* an extra Pb atom in organosilicate glass (SiCOH) with CH2 as a quarter of its bridges, charge 0, mean over cells: r²SCAN (remark: the glass is a bond-switching model) Bader charge of Pb (at the start of migration) 0.90 e, net spin moment (at the start of migration) 0.0 μB, distance from Pb to its nearest atom (at the start of migration) 1.86 Å, strain energy of the glass (at the start of migration) 4.66 eV